Rb$_2$NiSb$_2$, (100) thin film, ~7 Å thick, indexed on the ordered crystal's axes; HSE06; ionization energy 2.9 eV
BaGeN$_2$ (space group I-42d, tetragonal); PBEsol; volume 15 Å³ per atom
Pd$_4$Au$_3$In$_2$ (space group C2/m, monoclinic); r2SCAN+rVV10 (remark: doubtful: it includes the strain energy of another functional's geometry); formation energy -0.4 eV per atom
ordered Ge$_{0.2}$Si$_{0.8}$ (space group I4$_1$/a, tetragonal), V$_{\mathrm{Ge}}^{0}$, Si-rich environment, 40 atoms per supercell; r2SCAN+SOC (remark: doubtful: the cells may differ in a second way, such as a distortion that only some of them made, so their differences needn't come from the stated change); formation energy 4.3 eV
ScBi$_3$Sb$_2$Te$_9$ (space group P3m1, trigonal), Cu$_{\mathrm{i}}^{0}$, 45-atom cell, chemical potentials of the pure elements; HSE06+D3(BJ) (remark: doubtful: it includes the strain energy of another functional's geometry); formation energy 0.6 eV
Mg$_{15}$Si (space group P-6m2, hexagonal), V$_{\mathrm{Mg}}^{0}$ (site 2 of 5), 48-atom supercell; optB88-vdW; density of states within about 0.4 eV of the Fermi level 0.407 states/eV per atom
KScS$_2$ (11-20) surface (space group R-3m, rhombohedral), thickness t = 7.6 Å; LDA; ionization energy 4.8 eV
ZnTiF$_6$ (space group P-31c, trigonal), vanadium at the Ti position, 1-in-6 replacement; r²SCAN; net spin moment of the cell 1 μB; largest spin moment on one atom 0.871 μB
Ti$_2$IrSi$_2$ (100) surface (space group P4/mbm, tetragonal), thickness t = 9.1 Å; PBEsol; surface energy 2.4 J/m²
AgSb (space group P2$_1$/m, monoclinic); HSE06; density of states within about 0.4 eV of the Fermi level 0.360 states/eV per atom
Ir$_3$Ni$_7$ (space group C2/m, monoclinic); HSE06 (remark: doubtful: it includes the strain energy of another functional's geometry); formation energy 0.2 eV per atom
V$_{12}$ZnHg$_3$N$_2$ (space group I4mm, tetragonal); PBEsol; formation energy -0.3 eV per atom